At the r2SCAN level, Au<sub>4</sub>AgHf in #12 (remark: metallic, and in good metals electrons carry most of the heat) shows a B/G of 4.85, a longitudinal wave velocity of 3.28 km s⁻¹, a speed of sound (transverse waves) of 1.32 km s⁻¹, a Debye sound velocity v<sub>D</sub> of 1.49 km s⁻¹, a θ<sub>Debye</sub> of 170 K and a κ<sub>L</sub>,min of 0.48 W/(m K).
According to r2SCAN, BaMgO2 in Cmcm has a B/G of 2.08, a longitudinal wave velocity of 5.50 km s⁻¹, a speed of sound (transverse waves) of 2.98 km s⁻¹, a Debye sound velocity v<sub>D</sub> of 3.32 km s⁻¹, a θ<sub>Debye</sub> of 395 K and a κ<sub>L</sub>,min of 1.0 W/(m K).
According to r2SCAN, AuCu<sub>2</sub>Rh in #123 (remark: metallic, and in good metals electrons carry most of the heat) has a B/G of 4.51, a longitudinal wave velocity of 4.23 km s⁻¹, a speed of sound (transverse waves) of 1.75 km s⁻¹, a Debye sound velocity v<sub>D</sub> of 1.98 km s⁻¹, a θ<sub>Debye</sub> of 247 K and a κ<sub>L</sub>,min of 0.76 W/(m K).
At the r2SCAN level, AlZn<sub>2</sub>RhSc<sub>4</sub> in #166 (remark: metallic, and in good metals electrons carry most of the heat) shows a B/G of 2.11, a longitudinal wave velocity of 5.54 km s⁻¹, a speed of sound (transverse waves) of 2.98 km s⁻¹, a Debye sound velocity v<sub>D</sub> of 3.33 km s⁻¹, a θ<sub>Debye</sub> of 377 K and a κ<sub>L</sub>,min of 0.93 W/(m K).
At the r2SCAN level, RhRuY<sub>2</sub> in #123 (remark: metallic, and in good metals electrons carry most of the heat) shows a B/G of 2.50, a longitudinal wave velocity of 4.75 km s⁻¹, a speed of sound (transverse waves) of 2.42 km s⁻¹, a Debye sound velocity v<sub>D</sub> of 2.72 km s⁻¹, a θ<sub>Debye</sub> of 299 K and a κ<sub>L</sub>,min of 0.73 W/(m K).
At the r2SCAN level, ThOSe in #129 shows a B/G of 1.96, a longitudinal wave velocity of 4.72 km s⁻¹, a speed of sound (transverse waves) of 2.60 km s⁻¹, a Debye sound velocity v<sub>D</sub> of 2.90 km s⁻¹, a θ<sub>Debye</sub> of 322 K and a κ<sub>L</sub>,min of 0.77 W/(m K). In experiments on ThOSe (P4/nmm), the Debye temperature is 368 K (PbFCl type, calorimetric, extrapolated to 0 K).
According to r2SCAN, AuCu<sub>6</sub>Rh in #123 (remark: metallic, and in good metals electrons carry most of the heat) has a B/G of 3.21, a longitudinal wave velocity of 4.68 km s⁻¹, a speed of sound (transverse waves) of 2.19 km s⁻¹, a Debye sound velocity v<sub>D</sub> of 2.47 km s⁻¹, a θ<sub>Debye</sub> of 316 K and a κ<sub>L</sub>,min of 0.93 W/(m K).
At the r2SCAN level, BaSrMgGa in F-43m (remark: metallic, and in good metals electrons carry most of the heat) shows a B/G of 1.61, a longitudinal wave velocity of 3.31 km s⁻¹, a speed of sound (transverse waves) of 1.93 km s⁻¹, a Debye sound velocity v<sub>D</sub> of 2.14 km s⁻¹, a θ<sub>Debye</sub> of 195 K and a κ<sub>L</sub>,min of 0.37 W/(m K).
According to r2SCAN, RuCo<sub>4</sub>Mn<sub>5</sub> in #123 (remark: metallic, and in good metals electrons carry most of the heat) has a B/G of 1.78, a longitudinal wave velocity of 6.40 km s⁻¹, a speed of sound (transverse waves) of 3.63 km s⁻¹, a Debye sound velocity v<sub>D</sub> of 4.03 km s⁻¹, a θ<sub>Debye</sub> of 526 K and a κ<sub>L</sub>,min of 1.5 W/(m K).
According to r2SCAN, Pd<sub>12</sub>CrSc<sub>3</sub> in #123 (remark: metallic, and in good metals electrons carry most of the heat) has a B/G of 2.75, a longitudinal wave velocity of 4.93 km s⁻¹, a speed of sound (transverse waves) of 2.44 km s⁻¹, a Debye sound velocity v<sub>D</sub> of 2.74 km s⁻¹, a θ<sub>Debye</sub> of 327 K and a κ<sub>L</sub>,min of 0.88 W/(m K).
According to r2SCAN+U, VHfCa<sub>2</sub>O<sub>6</sub> in #12 has a B/G of 1.99, a longitudinal wave velocity of 7.30 km s⁻¹, a speed of sound (transverse waves) of 4.01 km s⁻¹, a Debye sound velocity v<sub>D</sub> of 4.47 km s⁻¹, a θ<sub>Debye</sub> of 584 K and a κ<sub>L</sub>,min of 1.6 W/(m K).
According to r2SCAN, ZnLa<sub>2</sub>O<sub>4</sub> in #62 has a B/G of 2.42, a longitudinal wave velocity of 5.10 km s⁻¹, a speed of sound (transverse waves) of 2.63 km s⁻¹, a Debye sound velocity v<sub>D</sub> of 2.95 km s⁻¹, a θ<sub>Debye</sub> of 340 K and a κ<sub>L</sub>,min of 0.87 W/(m K).
According to r2SCAN+rVV10, In<sub>2</sub>Mg<sub>2</sub>Se<sub>5</sub> in #164 has a B/G of 2.14, a longitudinal wave velocity of 3.54 km s⁻¹, a speed of sound (transverse waves) of 1.90 km s⁻¹, a Debye sound velocity v<sub>D</sub> of 2.12 km s⁻¹, a θ<sub>Debye</sub> of 215 K and a κ<sub>L</sub>,min of 0.47 W/(m K).
At the r2SCAN level, Al<sub>2</sub>MgGe<sub>2</sub> in #164 shows a B/G of 1.75, a longitudinal wave velocity of 5.59 km s⁻¹, a speed of sound (transverse waves) of 3.18 km s⁻¹, a Debye sound velocity v<sub>D</sub> of 3.54 km s⁻¹, a θ<sub>Debye</sub> of 390 K and a κ<sub>L</sub>,min of 0.91 W/(m K).
According to r2SCAN+rVV10, C5H3N2S2 in P21 has a B/G of 2.26, a longitudinal wave velocity of 3.55 km s⁻¹, a speed of sound (transverse waves) of 1.87 km s⁻¹, a Debye sound velocity v<sub>D</sub> of 2.09 km s⁻¹, a θ<sub>Debye</sub> of 275 K and a κ<sub>L</sub>,min of 0.79 W/(m K).
At the r2SCAN+rVV10 level, Ga<sub>2</sub>CuAsTe<sub>2</sub> in #119 shows a B/G of 1.92, a longitudinal wave velocity of 4.28 km s⁻¹, a speed of sound (transverse waves) of 2.37 km s⁻¹, a Debye sound velocity v<sub>D</sub> of 2.64 km s⁻¹, a θ<sub>Debye</sub> of 268 K and a κ<sub>L</sub>,min of 0.58 W/(m K).
At the r2SCAN level, Mo<sub>6</sub>SbS<sub>8</sub> in #148 (remark: metallic, and in good metals electrons carry most of the heat) shows a B/G of 2.61, a longitudinal wave velocity of 4.73 km s⁻¹, a speed of sound (transverse waves) of 2.38 km s⁻¹, a Debye sound velocity v<sub>D</sub> of 2.67 km s⁻¹, a θ<sub>Debye</sub> of 301 K and a κ<sub>L</sub>,min of 0.76 W/(m K).
According to r2SCAN+U+rVV10, saltonseaite (MnNaK<sub>3</sub>Cl<sub>6</sub>) has a B/G of 1.69, a longitudinal wave velocity of 4.19 km s⁻¹, a speed of sound (transverse waves) of 2.41 km s⁻¹, a Debye sound velocity v<sub>D</sub> of 2.67 km s⁻¹, a θ<sub>Debye</sub> of 270 K and a κ<sub>L</sub>,min of 0.57 W/(m K).
At the r2SCAN level, TiNb2Sb in P42/mmc (remark: metallic, and in good metals electrons carry most of the heat) shows a B/G of 3.76, a longitudinal wave velocity of 5.19 km s⁻¹, a speed of sound (transverse waves) of 2.30 km s⁻¹, a Debye sound velocity v<sub>D</sub> of 2.59 km s⁻¹, a θ<sub>Debye</sub> of 294 K and a κ<sub>L</sub>,min of 0.79 W/(m K).
At the r2SCAN level, Au<sub>2</sub>PtMg in #119 (remark: metallic, and in good metals electrons carry most of the heat) shows a B/G of 2.99, a longitudinal wave velocity of 3.78 km s⁻¹, a speed of sound (transverse waves) of 1.82 km s⁻¹, a Debye sound velocity v<sub>D</sub> of 2.05 km s⁻¹, a θ<sub>Debye</sub> of 239 K and a κ<sub>L</sub>,min of 0.64 W/(m K).
According to r2SCAN, Hf2Ni2Ir2ZnAl in P-4m2 (remark: metallic, and in good metals electrons carry most of the heat) has a B/G of 4.93, a longitudinal wave velocity of 4.34 km s⁻¹, a speed of sound (transverse waves) of 1.73 km s⁻¹, a Debye sound velocity v<sub>D</sub> of 1.96 km s⁻¹, a θ<sub>Debye</sub> of 238 K and a κ<sub>L</sub>,min of 0.72 W/(m K).
At the r2SCAN level, Pt2FeAl in I4/mmm (remark: metallic, and in good metals electrons carry most of the heat) shows a B/G of 2.45, a longitudinal wave velocity of 4.86 km s⁻¹, a speed of sound (transverse waves) of 2.50 km s⁻¹, a Debye sound velocity v<sub>D</sub> of 2.80 km s⁻¹, a θ<sub>Debye</sub> of 345 K and a κ<sub>L</sub>,min of 0.94 W/(m K).
At the r2SCAN level, Al<sub>2</sub>FeCr in #225 (remark: metallic, and in good metals electrons carry most of the heat) shows a B/G of 1.32, a longitudinal wave velocity of 6.99 km s⁻¹, a speed of sound (transverse waves) of 4.29 km s⁻¹, a Debye sound velocity v<sub>D</sub> of 4.73 km s⁻¹, a θ<sub>Debye</sub> of 601 K and a κ<sub>L</sub>,min of 1.6 W/(m K).
At the r2SCAN level, In<sub>4</sub>Sc<sub>3</sub>Ca in #166 (remark: metallic, and in good metals electrons carry most of the heat) shows a B/G of 2.70, a longitudinal wave velocity of 4.03 km s⁻¹, a speed of sound (transverse waves) of 2.01 km s⁻¹, a Debye sound velocity v<sub>D</sub> of 2.25 km s⁻¹, a θ<sub>Debye</sub> of 234 K and a κ<sub>L</sub>,min of 0.54 W/(m K).
According to r2SCAN, orthorhombic Cu<sub>3</sub>SmBa<sub>2</sub>O<sub>7</sub> (remark: metallic, and in good metals electrons carry most of the heat) has a B/G of 1.95, a longitudinal wave velocity of 5.55 km s⁻¹, a speed of sound (transverse waves) of 3.06 km s⁻¹, a Debye sound velocity v<sub>D</sub> of 3.41 km s⁻¹, a θ<sub>Debye</sub> of 427 K and a κ<sub>L</sub>,min of 1.1 W/(m K).
At the r2SCAN+rVV10 level, spinel In<sub>2</sub>MgSe<sub>4</sub> shows a B/G of 2.88, a longitudinal wave velocity of 4.13 km s⁻¹, a speed of sound (transverse waves) of 2.01 km s⁻¹, a Debye sound velocity v<sub>D</sub> of 2.26 km s⁻¹, a θ<sub>Debye</sub> of 228 K and a κ<sub>L</sub>,min of 0.52 W/(m K).
At the r2SCAN+rVV10 level, C<sub>18</sub>H<sub>21</sub>O<sub>6</sub>P in #1 shows a B/G of 2.15, a longitudinal wave velocity of 3.68 km s⁻¹, a speed of sound (transverse waves) of 1.97 km s⁻¹, a Debye sound velocity v<sub>D</sub> of 2.20 km s⁻¹, a θ<sub>Debye</sub> of 312 K and a κ<sub>L</sub>,min of 0.96 W/(m K).
At the r2SCAN+rVV10 level, UO<sub>2</sub>Br in #63 shows a B/G of 1.62, a longitudinal wave velocity of 3.66 km s⁻¹, a speed of sound (transverse waves) of 2.13 km s⁻¹, a Debye sound velocity v<sub>D</sub> of 2.36 km s⁻¹, a θ<sub>Debye</sub> of 256 K and a κ<sub>L</sub>,min of 0.58 W/(m K).
At the r2SCAN level, Y2B4C in Immm (remark: metallic, and in good metals electrons carry most of the heat) shows a B/G of 1.25, a longitudinal wave velocity of 8.49 km s⁻¹, a speed of sound (transverse waves) of 5.29 km s⁻¹, a Debye sound velocity v<sub>D</sub> of 5.83 km s⁻¹, a θ<sub>Debye</sub> of 765 K and a κ<sub>L</sub>,min of 2.1 W/(m K).
According to r2SCAN, AlCs<sub>3</sub>Ge<sub>2</sub>O<sub>7</sub> in #15 has a B/G of 2.43, a longitudinal wave velocity of 3.43 km s⁻¹, a speed of sound (transverse waves) of 1.77 km s⁻¹, a Debye sound velocity v<sub>D</sub> of 1.98 km s⁻¹, a θ<sub>Debye</sub> of 218 K and a κ<sub>L</sub>,min of 0.53 W/(m K).
According to r2SCAN, Zn<sub>2</sub>Rh<sub>4</sub>FeSi in #123 (remark: metallic, and in good metals electrons carry most of the heat) has a B/G of 2.20, a longitudinal wave velocity of 5.96 km s⁻¹, a speed of sound (transverse waves) of 3.17 km s⁻¹, a Debye sound velocity v<sub>D</sub> of 3.55 km s⁻¹, a θ<sub>Debye</sub> of 449 K and a κ<sub>L</sub>,min of 1.2 W/(m K).
At the r2SCAN level, CoTaB<sub>4</sub> in #191 (remark: metallic, and in good metals electrons carry most of the heat) shows a B/G of 1.80, a longitudinal wave velocity of 7.32 km s⁻¹, a speed of sound (transverse waves) of 4.14 km s⁻¹, a Debye sound velocity v<sub>D</sub> of 4.60 km s⁻¹, a θ<sub>Debye</sub> of 682 K and a κ<sub>L</sub>,min of 2.2 W/(m K).